Simulation summary

| Formula | Space group | Theory | Calculated band gap [eV] |
|---|---|---|---|
| ordered Ge0.5Si0.5P | Cm | BLYP | 0.0 |